Task: estimate the DFT (r2SCAN) result for CsCl-type NiTi.
Answer: bulk modulus B 173 GPa
Experimentally, it has a bulk modulus of 140 GPa (B2).

Q: What does EAM (force field) give for WMoAl₁₀ in P312, No. 149?
A: The bulk modulus B is 69 GPa.

Q: What does Stillinger-Weber (force field) give for Hg₂ZnTe₃ in P3m1, No. 156?
A: The bulk modulus B is 46 GPa.

Task: estimate the DFT-PBEsol result for MgCdSe2 in I-42d.
Answer: bulk modulus B 49 GPa